r²SCAN on HSE06 geometries run on β-Ga2O3 [C2/m], vacancy of O next to a vacancy of O, charge +1, spin 1/2, on the O site with 3 Ga at a mean 1.91 Å and the O site with 3 Ga at a mean 1.87 Å, about C1 symmetry, nucleus: Ga with 5 O at 1.91 to 2.04 Å, 3.34 Å from the atom with the most spin (remark: this charge is never the stable one; the isotropic part lacks core polarization; in a test radical the isotropic part was over 25% off the all-electron value) finished: isotropic ⁶⁹Ga hyperfine coupling a = 260 MHz, axial ⁶⁹Ga hyperfine coupling b (A∥ = a + 2b) = 13.7 MHz
r²SCAN on HSE06 geometries run on GaN, lithium–lithium defect pair (Li_Ga–Li_i), charge +1, spin 1, about Cs symmetry, nucleus: Ga with 4 N at 1.91 to 1.98 Å and 1 Li at 2.63 Å, 1.98 Å from the atom with the most spin, mean of 2 alike (remark: the isotropic part lacks core polarization; in a test radical the isotropic part was over 25% off the all-electron value) finished: isotropic ⁶⁹Ga hyperfine coupling a = -46.6 MHz, axial ⁶⁹Ga hyperfine coupling b (A∥ = a + 2b) = 1.04 MHz